First-principles data

tetragonal GdYPt$_{2}$In [P4$_{2}$/mnm, No. 136]; DFT-r2SCAN; magnetic moment per atom: 1.45 μB/atom
Hf2InC MAX phase [P63/mmc], wavelength: 633, thickness: 10; DFT-r2SCAN; minimum principal-axis plasma energy ħω_p,min: 2.05 eV; reflectance at 633 nm: 50 %; negative of the ratio of the real to the imaginary part of the permittivity at 633 nm: 0.00; lightness index L*: 75; colour coordinate a*: 0.00; b* (yellowness/blueness): 0.00
tetragonal KBO$_{2}$ [I-42d, No. 122]; DFT-PBE; theoretical density: 3.31 g/cm³; energy relative to the most stable decomposition products: 277 meV/atom; cohesive energy E$_{c}$: 5.36 eV atom⁻¹ [experiment: KBO2 (R-3c): density = 2.3 g/cm³ (298 K)]
trigonal SrFeZn$_{2}$H$_{8}$ [P-3m1, No. 164]; DFT-r2SCAN; theoretical density: 4.46 g/cm³; energy relative to the most stable decomposition products: 37 meV/atom; cohesive energy E$_{c}$: 2.53 eV atom⁻¹
MgZnS2 [P3m1]; DFT-PBE; magnetic moment per atom: 0.00 μB/atom
orthorhombic MnO$_{2}$ [Cmmm, No. 65]; r2SCAN+U; elastic shear modulus: 102 GPa; tensile modulus: 263 GPa
trigonal LiPdCrF$_{6}$ [P-31c, No. 163]; DFT-PBE; magnetic moment per atom: 0.11 μB/atom
orthorhombic SmNiO$_{2}$(OH) [Pmc2$_{1}$, No. 26]; r2SCAN+U; enthalpy of formation: -2.20 eV atom⁻¹